Calculated properties

formula & space group & system & observed & theory & result \\
\hline
RaBaPt & R3m, #160 & wavelength: 633, thickness: 10 & - & r2SCAN & plasma energy (minimum over polarisation directions) 2.47 eV; E$_p$,mid/E$_p$,max of the three principal plasma energies 1; reflectivity R(λ = 633 nm) 41 %; plasmonic figure of merit −ε′/ε″ at 633 nm 0.22; lightness L* 66; a* -4 \\
PbNi3O6 & R3 & - & - & r2SCAN+U & net magnetic moment μ 0.00 Bohr magnetons per atom \\
LuCrF$_6$ & R-3, #148 & - & - & r2SCAN+U & lowest Γ-point optical vibrational wavenumber -72 cm^-1; highest zone-centre vibrational wavenumber excluding the longitudinal-optical (LO) shift 614 cm^-1 \\
MgAuGe & F-43m, #216 & - & - & r2SCAN & volumetric mass density 8.22 g/cm^3; E$_{compound}$ − E$_{competing}$ phases 50 meV per atom; E$_{coh}$ per atom 3.36 eV atom⁻¹; N(E$_F$) 0.34 per eV per atom \\
Sc$_3$AlO & Pm-3m, #221 & - & - & linear response in PBEsol & dimensionless e-ph coupling constant 0.33 \\
Li$_2$ZnAl & F-43m, #216 & - & - & PBEsol & resistivity of a square wire of width 8 nm at 300 K 17.5 μΩ·cm \\
CaInSbTe3 & C2/m & - & - & rev-vdW-DF2 & net magnetic moment μ 0.00 Bohr magnetons per atom \\
elpasolite-type K$_2$NaGaF$_6$ & Fm-3m, #225 & - & - & HSE06 & theoretical direct gap E$_g$^dir 8.71 eV \\
NaCrSn$_2$Se$_6$ & P-31m, #162 & - & - & r2SCAN+rVV10 & volumetric mass density 4.89 g/cm^3; E$_{coh}$ per atom 3.51 eV atom⁻¹ \\
CaMgPd2 & Fm-3m & - & - & r2SCAN & atomic volume 18.6 Å³ per atom \\
CaIn$_2$S$_4$ & I-4, #82 & - & CaIn2S4 (spinel, Fd-3m): density = 4.198 g/cm³ (X-ray density) & r2SCAN & volumetric mass density 3.53 g/cm^3 \\
Cu$_2$ZrBr$_6$ & Cm, #8 & - & - & r2SCAN+rVV10 & formation energy per atom -1.02 eV atom⁻¹ \\
LiPdSn$_4$ & I4/mcm, #140 & - & - & r2SCAN & volumetric mass density 7.40 g/cm^3; E$_{compound}$ − E$_{competing}$ phases 55 meV per atom; E$_{coh}$ per atom 3.36 eV atom⁻¹; N(E$_F$) 0.35 per eV per atom \\
Tl$_2$MgZrS$_4$ & C2/c, #15 & - & - & r2SCAN & electron density-of-states effective mass 1.42 m₀; minimum directional electron effective mass 0.79 m₀; heaviest principal electron mass 1.15 m₀; vertical energy gap from the conduction band edge to the next band up 0.35 eV; hole density-of-states effective mass 0.48 m₀; hole effective mass in the lightest direction 0.17 m₀ \\
LiGaAl & Cmmm, #65 & - & - & r2SCAN, for the best-conducting or the mean polarisation & lowest plasmon resonance energy (max-conductivity or avg. polarization) 14.06 eV \\
LuScAl$_2$O$_6$ & R3, #146 & temperature: 300, grain: 20 & - & Boltzmann equation in PET-MAD, on a structure that the potential relaxed and DFT didn't & mean phonon thermal conductivity κ$_{ph}$ at 300 K from the Peierls-Boltzmann equation with a learned interatomic potential 8.21 W/(m K); largest principal value of the lattice thermal conductivity tensor at 300 K (machine learning interatomic potential, phonon BTE) 8.81 W/(m K); κ$_L$ along the lowest-κ direction at 300 K (MLIP, BTE) 7.02 W/(m K); lattice thermal conductivity anisotropy ratio κ$_{max}$/κ$_{min}$ at 300 K (BTE, machine-learned potential) 1.25; orientation-averaged phonon thermal conductivity at 300 K excluding phonon-isotope scattering (BTE with MLIP force constants) 8.21 W/(m K); mean frequency-normalised phonon linewidth at 300 K from MLIP-based Boltzmann transport 1.8 % \\
NaBiMgO4 & Imma & - & - & r2SCAN & formation energy per atom -1.73 eV atom⁻¹ \\
Li2HgPb & P4/mmm & - & - & r2SCAN+rVV10 & net magnetic moment μ 0.00 Bohr magnetons per atom \\
ordered GaSe$_{0.75}$S$_{0.25}$ & P3m1, #156 & - & - & vdW-DF-cx & net magnetic moment μ 0.00 Bohr magnetons per atom \\
AcAlSi & I41md & - & - & PBEsol & room-temperature resistivity 36.6 μΩ·cm \\
KLuInF7 & Amm2 & - & - & HSE06 & theoretical bandgap energy 7.12 eV \\
Y$_5$NiPb$_3$ & P6$_3$/mcm, #193 & - & - & r2SCAN & formation energy per atom -0.67 eV atom⁻¹ \\
PbBiTeI$_3$ & P3m1, #156 & - & - & vdW-DF3-opt2 & volumetric mass density 6.44 g/cm^3; E$_{compound}$ − E$_{competing}$ phases 6 meV per atom \\
TiAl$_3$ & I4/mmm, #139 & - & - & r2SCAN & r2SCAN plasma frequency 3.35 eV; r2SCAN square-wire resistivity ρ (w = 8 nm, T = 300 K) 31.9 μΩ·cm; r2SCAN electron-phonon resistivity at 77 K in the Ziman approximation 0.94 μΩ·cm; temperature coefficient of resistivity (TCR) due to electron-phonon scattering at 300 K, calculated with r2SCAN 0.42 % per K; Drude momentum relaxation time at T = 300 K calculated with r²SCAN 31.6 fs; resistivity anisotropy ρ$_{max}$/ρ$_{min}$ (r2SCAN) 2.52 \\
SrZnAs2 & Imm2 & - & - & r2SCAN+rVV10 & atomic volume 22.7 Å³ per atom \\
Nd$_5$Sb$_3$ & P6$_3$/mcm, #193 & - & - & r2SCAN+rVV10, from the Fermi surface & mean intraband plasma frequency 2.77 eV \\
Na$_4$UO$_5$ & I4/m, #87 & temperature: 300 & - & Boltzmann equation in PET-OMat, on a structure that the potential relaxed and DFT didn't & mean phonon thermal conductivity κ$_{ph}$ at 300 K from the Peierls-Boltzmann equation with a learned interatomic potential 4.61 W/(m K); largest principal value of the lattice thermal conductivity tensor at 300 K (machine learning interatomic potential, phonon BTE) 6.21 W/(m K); κ$_L$ along the lowest-κ direction at 300 K (MLIP, BTE) 3.81 W/(m K); lattice thermal conductivity anisotropy ratio κ$_{max}$/κ$_{min}$ at 300 K (BTE, machine-learned potential) 1.63; orientation-averaged phonon thermal conductivity at 300 K excluding phonon-isotope scattering (BTE with MLIP force constants) 4.61 W/(m K); mean frequency-normalised phonon linewidth at 300 K from MLIP-based Boltzmann transport 3.9 % \\
KHf$_2$(AsO$_4$)$_3$ & R-3c, #167 & - & - & r2SCAN+rVV10 & net magnetic moment μ 0.00 Bohr magnetons per atom \\
defect chalcopyrite HgGa2Se4 & I-4 & - & - & HSE06 with spin-orbit coupling & HSE06 direct–fundamental gap difference including SOC 0.00 eV; HSE06 energy gap without minus with spin-orbit interaction 0.15 eV \\
SrHgO2 & R-3m & temperature: 300, bands: hse06, carriers: holes, doping: 19 & - & strained cells' levels (r2SCAN, without spin-orbit coupling) & hole deformation potential 0.8 eV \\
Rb2CuRhBr6 & I4 & - & - & r2SCAN+rVV10 & wavenumber of the softest optical phonon 49 cm^-1; max. Gamma-point phonon frequency (incl. LO/TO splitting) 235 cm^-1; frequency of Cu vibrating in phase with its periodic images 101 cm^-1 \\
LiBiTi$_2$O$_6$ & R3, #146 & - & - & r2SCAN & volumetric mass density 5.91 g/cm^3; E$_{compound}$ − E$_{competing}$ phases 59 meV per atom; E$_{coh}$ per atom 5.67 eV atom⁻¹ \\